[transition-state theory on RPBE//r²SCAN+rVV10] α-cristobalite SiO2(101) with 4.9 single silanols per nm², etch step H(g) → H (on the site's own Si), with the surface's Si-C parted (the first reaction of H• near the Si-O back bond of (*CH2)2(*O)SiF; CH2 in place of two of the site's O neighbours), 1.63 nm² cell (remark: r2SCAN+rVV10 missed its lab check on barriers; another bond may react more easily; semilocal DFT tends to lower or remove radicals' barriers): log10 of the reaction rate per free site in s⁻¹ from the gas phase at 1 Torr and 25 °C = -8.6, log10 of the reaction rate per free site in s⁻¹ from the gas phase at 1 Torr and 250 °C = -2.9, log10 of the reaction rate per free site in s⁻¹ from the gas phase at 1 Torr and 600 °C = 0.2
[transition-state theory on HSE06-D3(BJ)//r²SCAN+rVV10] otherwise H-covered 4H-SiC(11-20), reaction SiH3CH3(g) → SiH2CH3* + H* (dissociative adsorption; SiH2CH3 goes to the C atom and H to the Si atom) at two bonded surface atoms (bare Si and bare C), 1.07 nm² cell (remark: r2SCAN+rVV10 missed its lab check on barriers): log10 of the reaction rate per free site (s⁻¹) from the gas phase at 1 Torr and 1100 °C = 3.2, log10 of the reaction rate per free site (s⁻¹) from the gas phase at 1 Torr and 1350 °C = 3.1, log10 of the reaction rate per free site (s⁻¹) from the gas phase at 1 Torr and 1600 °C = 3.0, log10(kf/s⁻¹) at 1100 °C starting from the adsorbed pre-reaction complex = 10.7, log10(kf/s⁻¹) at 1350 °C starting from the adsorbed pre-reaction complex = 10.9, log10(kf/s⁻¹) at 1600 °C starting from the adsorbed pre-reaction complex = 10.9
[transition-state theory on rev-vdW-DF2//r²SCAN+rVV10] pristine In₀.₅Ga₀.₅As(110), etch step *Ga + *AsH2 + HBr(g) → *Ga-Br + AsH3(g) (HBr turning AsH2 into AsH3, with its Br going to Ga; once the site has reacted with 2 HBr), computational cell spanning 1.46 nm² in the surface plane (remark: not checked against measurements; a lower path may exist; the alloy is an ordered stand-in): log10 of the reaction rate per free site in s⁻¹ from the gas phase at 1 Torr and 250 °C = 4.2, log10 of the reaction rate per free site in s⁻¹ from the gas phase at 1 Torr and 600 °C = 3.8, log10 rate constant for passage from the start of the path through the transition state (s⁻¹, T = 25 °C) = 3.4, log10 rate constant for passage from the start of the path through the transition state (s⁻¹, T = 250 °C) = 7.6, log10 rate constant for passage from the start of the path through the transition state (s⁻¹, T = 600 °C) = 9.9
[transition-state theory on HSE06-D3(BJ)//r²SCAN+rVV10] H-covered Ge(100)-(2×1) at 1 ML (one H per dimer atom), reaction Ge-H* + SiH2Cl2 → Ge-SiH2Cl* + HCl (ligand exchange on a hydrogen-ended surface), cell cross-section 1.28 nm² parallel to the surface (remark: not checked against measurements): log10 of the reaction rate per free site in s⁻¹ from the gas at 1 Torr and 100 °C = -15.0, log10 of the reaction rate per free site in s⁻¹ from the gas at 1 Torr and 200 °C = -11.4, log10 of the reaction rate per free site in s⁻¹ from the gas at 1 Torr and 300 °C = -9.0, log10 of the reaction rate per free site in s⁻¹ from the gas at 1 Torr and 400 °C = -7.3, lg(k/s⁻¹), adsorbed state → TS, at 100 °C = -9.2, lg(k/s⁻¹), adsorbed state → TS, at 200 °C = -4.5
[transition-state theory on RPBE//r²SCAN+rVV10] clean GaAs(110), reaction NH3(g) → NH2* + H* (dissociative adsorption; NH2 goes to the Ga atom and H to the As atom) at two bonded surface atoms (bare Ga and bare As), 1.35 nm² cell (remark: r2SCAN+rVV10 missed its lab check on barriers): log10 of the reaction rate per free site in s⁻¹ from the gas at 1 Torr and 400 °C = -7.6, log10 of the reaction rate per free site in s⁻¹ from the gas at 1 Torr and 550 °C = -5.7, log10 of the reaction rate per free site in s⁻¹ from the gas at 1 Torr and 700 °C = -4.4, lg(k/s⁻¹), adsorbed state → TS, at 400 °C = -1.4, lg(k/s⁻¹), adsorbed state → TS, at 550 °C = 1.2, lg(k/s⁻¹), adsorbed state → TS, at 700 °C = 3.1
[transition-state theory on RPBE//r²SCAN+rVV10] Si(100)-(2×1), with one H on each dimer atom, etch step (*Si)2(*SiH)Si• + BCl3(g) → (*Si)2(*SiH)SiCl + BCl2(g) (the dangling bond taking Cl from BCl3), 1.18 nm² cell (remark: r2SCAN+rVV10 missed its lab check on barriers; semilocal DFT tends to lower or remove radicals' barriers): log10 of the reaction rate per free site in s⁻¹ from the gas phase at 1 Torr and 25 °C = -19.4, log10 of the reaction rate per free site in s⁻¹ from the gas phase at 1 Torr and 250 °C = -10.0, log10 of the reaction rate per free site in s⁻¹ from the gas phase at 1 Torr and 600 °C = -4.9
[transition-state theory on RPBE//r²SCAN+rVV10] clean diamond(100)-(2×1) surface with symmetric dimers, etch step CF4(g) → CF3 (on 1 C) + F (on 1 C) (CF4 breaking its C-F bond), computational cell spanning 1.01 nm² in the surface plane (remark: not checked against measurements; its electronic state is in doubt; r2SCAN+rVV10's magnetism here may be an artefact): log10 of the reaction rate per free site in s⁻¹ from the gas phase at 1 Torr and 25 °C = -32.9, log10 of the reaction rate per free site in s⁻¹ from the gas phase at 1 Torr and 250 °C = -17.3, log10 of the reaction rate per free site in s⁻¹ from the gas phase at 1 Torr and 600 °C = -8.8
[transition-state theory on rev-vdW-DF2//r²SCAN+rVV10] GaN(10-10) with all outermost Ga and N atoms singly capped by F and H respectively, etch step *GaF + *NH + HCl(g) → *GaF-Cl + *NH-H (HCl splitting its H-Cl bond over GaF and NH), computational cell spanning 0.99 nm² in the surface plane (remark: not checked against measurements): log10 of the reaction rate per free site in s⁻¹ from the gas phase at 1 Torr and 25 °C = -22.4, log10 of the reaction rate per free site in s⁻¹ from the gas phase at 1 Torr and 250 °C = -11.9, log10 of the reaction rate per free site in s⁻¹ from the gas phase at 1 Torr and 600 °C = -6.2, log₁₀[k(25 °C)/s⁻¹] for reaction from the adsorbed complex = -19.6, log₁₀[k(250 °C)/s⁻¹] for reaction from the adsorbed complex = -6.4, log₁₀[k(600 °C)/s⁻¹] for reaction from the adsorbed complex = 0.7
[transition-state theory on r²SCAN+rVV10] clean rutile-type GeO₂(110), etch step NF3(g) → F (on 1 Ge) + NF2 (on 1 O) (NF3 breaking its N-F bond), computational cell spanning 1.07 nm² in the surface plane (remark: not checked against measurements; sensitive to the slab's thickness): log10 of the reaction rate per free site in s⁻¹ from the gas phase at 1 Torr and 25 °C = 2.9, log10 of the reaction rate per free site in s⁻¹ from the gas phase at 1 Torr and 250 °C = 2.2, log10 of the reaction rate per free site in s⁻¹ from the gas phase at 1 Torr and 600 °C = 2.0, log₁₀[k(25 °C)/s⁻¹] for reaction from the adsorbed complex = 7.0, log₁₀[k(250 °C)/s⁻¹] for reaction from the adsorbed complex = 9.1, log₁₀[k(600 °C)/s⁻¹] for reaction from the adsorbed complex = 10.1
[transition-state theory on HSE06-D3(BJ)//r²SCAN+rVV10 with a ωB97M-V cluster correction] β-Si₃N₄(0001) surface with 6.0 F atoms and 6.0 NH groups per nm², etch step (*N)SiF3 + CH3F(g) → *N(CH3) + SiF4(g) (CH3F breaking the last Si-N back bond; once the site has reacted with 2 HF), computational cell spanning 1.50 nm² in the surface plane (remark: r2SCAN+rVV10 missed its lab check on barriers): log10 of the reaction rate per free site in s⁻¹ from the gas phase at 1 Torr and 25 °C = -50.2, log10 of the reaction rate per free site in s⁻¹ from the gas phase at 1 Torr and 250 °C = -28.1, log10 of the reaction rate per free site in s⁻¹ from the gas phase at 1 Torr and 600 °C = -16.1, log₁₀[k(25 °C)/s⁻¹] for reaction from the adsorbed complex = -45.5, log₁₀[k(250 °C)/s⁻¹] for reaction from the adsorbed complex = -21.3, log₁₀[k(600 °C)/s⁻¹] for reaction from the adsorbed complex = -8.3
[transition-state theory on HSE06-D3(BJ)//r²SCAN+rVV10] (01-12) facet of InF₃, ligand transfer F* + SiBr4 → Br* + SiFBr3, which hands Br to a top In atom (originally bonded to 6 F), simulation cell with a 1.17 nm² cross-section parallel to the surface (remark: r2SCAN+rVV10 missed its lab check on barriers): log10 of the reaction rate per free site (s⁻¹) from the gas at 1 Torr and 150 °C = 2.4, log10 of the reaction rate per free site (s⁻¹) from the gas at 1 Torr and 250 °C = 2.1, log10 of the reaction rate per free site (s⁻¹) from the gas at 1 Torr and 350 °C = 1.9, log10 of the rate coefficient in s⁻¹ for crossing the activation barrier from the adsorbed state, 150 °C = 8.5, log10 of the rate coefficient in s⁻¹ for crossing the activation barrier from the adsorbed state, 250 °C = 9.2, log10 of the rate coefficient in s⁻¹ for crossing the activation barrier from the adsorbed state, 350 °C = 9.7
[transition-state theory on RPBE//r²SCAN+rVV10] otherwise clean InN(11-20) surface, reaction H2(g) + C2H5* → H* + C2H6(g) (exchange with a surface group; the molecule's H atom bonds to the surface group's C atom, and the rest of the molecule stays on the surface) at a surface In atom, neighbouring N atom carrying H, lateral cell area 1.40 nm² (remark: not checked against measurements): log10 of the reaction rate per free site in s⁻¹ from the gas at 1 Torr and 400 °C = -8.1, log10 of the reaction rate per free site in s⁻¹ from the gas at 1 Torr and 550 °C = -6.0, log10 of the reaction rate per free site in s⁻¹ from the gas at 1 Torr and 700 °C = -4.6